formula; space group; method; remark; E_f [eV/atom]
intermetallic Nb2Ti4Co3; P-3m1; SevenNet-l3i5 (machine-learned potential); -; -0.10
CuInCl4 (copper indium chloride); C2/m; optB88-vdW; -; -1.06
intermetallic HfPt3Zn2; P4/mmm; DFT-PBEsol; -; -0.71
Mn2GeSe4; I-42m; hybrid DFT (HSE06); doubtful: it includes the strain energy of another functional's geometry; -0.67
Pb6S2SeTe3; C2/m; LAK; -; -0.59
CsAlTe2 (cesium aluminum telluride); Immm; MACE-MPA-0 (machine-learned potential); -; -0.85
MnZn4Sn; R3m; DFT (r2SCAN); doubtful; 0.11
intermetallic Zr8Co6PdPt; P2/m; TM; doubtful: it includes the strain energy of another functional's geometry; -0.38
intermetallic Ca2Rh3Zn; R-3m; SCAN; doubtful: it includes the strain energy of another functional's geometry; -0.50
YSeCl; Pmmn; rev-vdW-DF2; -; -2.17
PbCd5Se4Te2; P3m1; DFT (r2SCAN); -; -0.62
intermetallic WRh3; P63/mmc; DFT (r2SCAN); -; -0.28
intermetallic Fe7Co9; I4/mmm; DFT-PBEsol; doubtful; 0.07
KSc2Cl6; P-31m; DFT-PBEsol; -; -2.12
ordered ScTe0.5Se0.5; P4/mmm; DFT (r2SCAN); -; -1.48
intermetallic Ca4Zn2Al; R-3m; DFT (r2SCAN); -; -0.16